According to r2SCAN, ordered In0.75Ga0.25Sb [Pm-3m, cubic] has a cell volume per atom of 27.2 Å^3/atom.
According to PET-OMAD-S (machine-learned potential), SrMg2Al2N4 [Cm] has a cell volume per atom of 12.3 Å^3/atom.